compound  space group  case  method  remark  result
cubic Y₂O₃  Ia3̄  Al at the Y position adjacent to a native O interstitial, charge -2, C1 symmetry, local vibrational mode: the 2nd highest of 5, mainly a stretch of O-Al  DFT-r2SCAN  its lab check passed, but had no case like this  harmonic wavenumber 715 cm-1; harmonic wavenumber (¹⁸O in place of ¹⁶O at an O 1.79 Å from the defect's Al) 691 cm-1
hydroxylated monoclinic HfO2(001), with 7.6 bridging OH per nm²  -  surface Hf atom (bonded to 6 O, and to F of the adsorbate; 1.5 Å below the adsorbate-free surface's top heavy atom) beside reacted MoF6 (split into F5MoO (with O from the slab, on Hf) and F (on Hf)), coverage 0.95 per nm²  r2SCAN on r2SCAN+rVV10 geometries  other products may be lower  Bader charge of Hf (ground state) 2.68 e; Bader charge of Hf (with the core hole, counting its charge) 2.84 e
monoclinic ZrO₂  P2₁/c  C at the O position adjacent to Hf at the Zr position, charge +1, spin 1/2, on the O site with 3 Zr at a mean 2.09 Å, about C1 symmetry, nucleus: Hf with 6 O at 2.08 to 2.27 Å and 1 C at 2.22 Å, part of the defect, 2.22 Å from the atom with the most spin  DFT-HSE06  -  net spin on the atom (in its Voronoi cell) 0.016 electrons; net d spin on the atom (in its PAW sphere) 0.010 electrons
the aqueous cleavage of the In-O bond of In(OH)2(H2O)-OSi(OH)3 (a cluster model of a silicate of In) by HCl  -  3 further explicit waters, etchant at 1 mol/L, its parts already together, a path on which the metal first binds the new group  LC-ωPBE-D3(BJ)/SMD//B3LYP-D4  this method missed its lab check; includes the metal's uptake of water; the metal may hold too few waters; forms with a further bridge, which can be much lower, were left out  Gibbs energy of the reactant complex relative to the separated reactants (25 °C) -71.6 kJ/mol; Gibbs energy of the first transition state relative to the separated reactants (In-Cl forms, 25 °C) -49.4 kJ/mol; Gibbs energy of the first intermediate relative to the separated reactants (with the bond whole and a new group other than water on the metal, 25 °C) -83.1 kJ/mol; Gibbs energy of the second transition state relative to the separated reactants (2 H transfers, 25 °C) -61.6 kJ/mol; Gibbs energy of the second intermediate relative to the separated reactants (with the bond whole and a new group other than water on the metal, 25 °C) -69.3 kJ/mol; Gibbs energy of the third transition state relative to the separated reactants (In-O breaks, 25 °C) -54.3 kJ/mol
H-terminated In₀.₅Ga₀.₅P(001)-(2×2)  -  reaction Zn(C2H5)2(g) + H* → ZnC2H5* + C2H6(g) (exchange with a surface group; the molecule's C atom bonds to the surface group's H atom, and the rest of the molecule stays on the surface) at a surface P atom, dimers each with one H adsorbed, cell 1.28 nm²  HSE06-D3(BJ)//r2SCAN+rVV10  not checked against measurements; one random arrangement of the alloy  adsorption energy before reaction (negative if bound) -0.89 eV; reaction energy (from the separated reactants to the separated products) -1.30 eV; reaction energy (from the separated reactants to the adsorbed products, before desorption) -1.58 eV; desorption energy of the gaseous product 0.28 eV
La₂O₃(0001) (hexagonal, hydroxylated, 10.0 OH/nm²)  -  N atom (in C6H19N3OTa; bonded to 2 C and Ta; accepting an H bond from O; one of 2 alike) of the adsorbed product of the step O-Ta(NMe2)4* + H2O → O-Ta(NMe2)3(OH)* + HNMe2 (earlier: Ta(NMe2)5 binds at O-H and loses NMe2 as HNMe2), surface coverage 0.83 nm⁻²  r2SCAN+rVV10  one of several forms of this termination; the surface is metastable, as it has a lower form; the product may have lower forms  bond length N-C 1.45 Å; bond length N-Ta 2.06 Å; hydrogen-bond length from H to its acceptor (accepted from O) 1.93 Å; height above the adsorbate-free surface's top heavy atom 2.3 Å
Ge/Sn co-doped tetragonal ZrO₂ (P42/nmc) with 6.25% Ge and 6.25% Sn on the cation sites  -  relaxed lattice parameters and positions (zero stress), one Zr₂₈Ge₂Sn₂O₆₄ SQS, no configurational averaging  DFT-HSE06  not checked against measurements; the tetragonal cell is distorted, and is tetragonal only on average  shortest edge of the pseudocubic cell 5.068 Å; middle edge of the pseudocubic cell 5.075 Å; longest edge of the pseudocubic cell 5.270 Å
gas-phase protolysis WH(CH3O)Cp2 + CH3OH → W(CH3O)2Cp2 + H2  -  -  ωB97M-V//ωB97X-D3(BJ)  this method missed its lab check on activation energies  activation enthalpy at 298 K (from separated reactants, singlet path) 207.2 kJ/mol
initially bare ZrN(100), after replacing 7.2 N per nm² by 3 F each  -  reaction N(surface) + 3 HF(g) → 3 F(surface) + NH3(g), 0.84 nm² cell  RPBE//r2SCAN+rVV10  not checked against measurements; a rebuilt layer, which a real surface needn't reach  mean reaction energy (from zero up to this coverage) -3.05 eV; mean reaction energy (from 4.8 per nm² up to this coverage) -2.28 eV
all-amorphous SiO₂-on-InGaZnO₄ stack  -  Ga atom (bonded to 4 O at 1.80 to 2.03 Å; 2.8 Å from the defect's centre; 3.5 Å into the amorphous InGaZnO4 from the interface) at an O vacancy with 2 N in place of 2 O beside it (charge +5; spin moment 1 μB; 1.4 Å into the amorphous InGaZnO4 from the interface) in a stack  r2SCAN ΔSCF on HSE06 geometries  atoms' shifts narrowly missed their lab check; one small model of the interface; the mean of any spin-split line; includes a wider rearrangement of the stack; an unsure alignment; atoms move off their sites; the defect has rebonded away from its first site  core-level Ga 2p binding-energy shift (relative to the same atom without the defect) 1.38 eV
the reaction Ni(tmeda)Cl2* + Al(CH3)2Cl* → Ni(tmeda)Cl* + Al(CH3)2Cl2* on Al-terminated NiAl(100)  -  tmeda: tetramethylethylenediamine  harmonic transition-state theory on RPBE//rev-vdW-DF2  the barrier may be far too high, as the path may not begin at the reactant's lowest pose  log10 of the forward rate constant in s⁻¹ (200 °C, per site at unit coverages) 0.3; log10 of the forward rate constant in s⁻¹ (300 °C, per site at unit coverages) 2.6; log10 of the forward rate constant in s⁻¹ (400 °C, per site at unit coverages) 4.3; log10 of the backward rate constant in s⁻¹ (300 °C, per site at unit coverages) 1.2
ZnO  -  Ce at the Zn position, charge state +2, free-carrier scattering neglected, defect concentration 1 × 10²⁰ cm⁻³, directionally averaged  HSE06 (partly with r2SCAN force constants) + T-matrix and Boltzmann transport  the same calculation in r2SCAN missed its lab check on dopants that give free carriers; the defect's scattering is probably a little low  reduction of the lattice thermal conductivity at 300 K 55 %; added thermal resistivity at 300 K 23 m K/kW
single chlorine atom adsorbed on a suspended BiOCl monolayer  -  -  DFT-HSE06  -  most stable charge with Fermi level in mid gap -1 e; highest stable charge 1 e; lowest stable charge -1 e
α-quartz SiO₂(101̄0) carrying 7.6 vicinal silanols per nm² of surface  -  reaction O-H* + WF6 → O-WF5* + HF (first ligand exchange), periodic surface cell, 1.31 nm²  r2SCAN+rVV10  this method missed its lab check on barriers  activation barrier (from the adsorbed state) 0.54 eV; transition-state energy (relative to the separated reactants) 0.16 eV; reverse barrier (from the adsorbed products) 0.07 eV; overall barrier (largest rise from any state to a later one, desorption included) 0.57 eV
amorphous InGaZnO_x (In/Ga/Zn molar ratio 5/1/6)  -  In atom (neighbours O at 2.11, 2.12, 2.13, 2.15 and 2.25 Å; nearest metal Zn at 2.99 Å; 2.02 Å from the defect) at an O vacancy with one H 2.4 Å away (charge 0; as H on metal; the missing O was bonded to 2 In and 2 Zn; the metals nearest to the vacant site are In at 1.8 Å, In at 2.0 Å, In at 2.5 Å, Zn at 2.5 Å and Zn at 2.8 Å)  LAK on r2SCAN geometries  not checked against measurements; a learned potential made the glass; it may ionize in a larger cell; the isotropic part lacks core polarization; this form is never the stable one in HSE06  isotropic ¹¹⁵In hyperfine coupling 736 MHz; principal ¹¹⁵In hyperfine value (smallest in size) 691 MHz; principal ¹¹⁵In hyperfine value (middle in size) 694 MHz; principal ¹¹⁵In hyperfine value (largest in size) 822 MHz
AlTi₂N  P6₃/mmc  B in an interstitial position, p(B₂H₆) = p(H₂) = 1 bar, assuming no compound formation  RPBE on rescaled r2SCAN geometries  not checked against measurements  log10 of the solubility in B atoms per host atom (100 °C) -7.6; log10 of the solubility in B atoms per host atom (400 °C) -2.0
amorphous InGaZnO₄ surface with 6.9 OH groups per nm²  -  band of the O-H stretch of OH bonded to Ga (one mode per cell) at the reacting site before the step O-HfCl3* + H2O → O-HfCl2(OH)* + HCl (earlier: HfCl4 binds at O-H and loses Cl as HCl), supercell cross-section 1.2 nm²  DFT-PBEsol  not checked against measurements; one small patch, and a learned potential made the glass; other bonds also changed, which the equation doesn't show  infrared intensity (per cell, field normal to the surface) 14 km/mol
TiSi₂(C54)(001), rearranged from the bare surface, at 5.1 adsorbed F per nm²  -  reaction HF(g) → F(surface) + 1/2 H2(g), 1.57 nm^2 surface supercell  RPBE//r2SCAN+rVV10  not checked against measurements; a rebuilt layer, which a real surface needn't reach  mean reaction energy (from zero up to this coverage) -1.48 eV
amorphous In-Ga-Zn oxide (In:Ga:Zn = 3:1:1)  -  O atom (neighbours In at 2.01 Å (which has 4 O), In at 2.14 Å (5 O), In at 2.24 Å (6 O); 2.52 Å from the defect) at an O vacancy (charge 0; the missing O was bonded to 2 In and 1 Ga; nearest metals In at 1.6 Å, Ga at 1.7 Å, In at 2.2 Å, In at 3.1 Å and Zn at 3.5 Å), 1 eV broadening, energy scale calibrated to ZnO's measured peak  LAK with a full core hole on r2SCAN geometries  such values missed their lab check; a learned potential made the glass  onset of the O K-edge absorption (where the cross-section reaches 0.25 Mb) 530.83 eV; centroid of the O K-edge absorption (over 528 to 548 eV) 538.17 eV; peak energy of the O K-edge absorption (1st of 3 peaks) 533.4 eV; peak energy of the O K-edge absorption (2nd of 3 peaks) 539.8 eV; peak energy of the O K-edge absorption (3rd of 3 peaks) 546.5 eV
amorphous gallium zinc oxide with an atomic Ga:Zn ratio of 1:1  -  Ga atom (bonded to 4 O; to 5 O without the defect; 3.94 Å from the defect) at an O vacancy holding one H (charge +1; as H on metal; the missing O was bonded to 1 Ga and 3 Zn; nearest metals Zn at 2.0 Å, Zn at 2.0 Å, Ga at 2.1 Å, Zn at 2.1 Å and Ga at 3.2 Å)  LAK on r2SCAN geometries  such values missed their lab check; a learned potential made the glass  quadrupole coupling C_Q of ⁷¹Ga 32.3 MHz
AlN  -  Ga at the Al position adjacent to Y at the Al position, charge 0, atom: Ga with 4 N at 1.93 to 1.95 Å, part of the defect  HSE06 ΔSCF on r2SCAN geometries  such values missed their lab check, which had only other elements  core-level Ga 2p binding-energy shift (relative to Ga on Al's site at charge 0) -0.01 eV
Al3Sc  Pm-3m  L12 structure, in hydrostatic tension  DFT-r2SCAN  -  strain energy (at 0.8% mean linear strain) 2.8 meV/atom; strain energy (at 2% mean linear strain) 17.0 meV/atom; strain energy (at 4% mean linear strain) 64.1 meV/atom; strain energy (at 6% mean linear strain) 135.7 meV/atom; strain energy (at 8% mean linear strain) 227.0 meV/atom; strain energy (at 10% mean linear strain) 333.5 meV/atom
hydroxylated alpha-Al₂O₃ (0001) carrying 15.3 × 10¹⁴ bridging OH/cm²  -  gain peak (mostly the bend of OH bonded to two Al and Ru) in the infrared difference spectrum (after less before, reacting groups only, field normal to the surface, 20 cm-1 line width) of the step Ru(chd)(CO)3 → Ru(chd)(CO)2* + CO (chd = 1,3-cyclohexadiene), supercell cross-section 1.4 nm²  r2SCAN+rVV10  such values missed their lab check in r2SCAN+rVV10; the product may have lower forms  harmonic wavenumber 1107 cm-1
MoCl₄/HCOOH thermal ALD process for Mo on Mo(111)  -  doses: 10 Pa for 2 s then 100 Pa for 10 s, with 5 s purges  a mean-field microkinetic model on rev-vdW-DF2 (worse than guessing on published processes)  this model missed its lab check; saturation is unsure, as dense layers rebuild the surface; etching; that may be false, as this functional puts deposition too far uphill  net Mo growth per cycle (200 °C) -0.50 atoms/nm²; net Mo growth per cycle (300 °C) -0.51 atoms/nm²; net Mo growth per cycle (400 °C) -0.93 atoms/nm²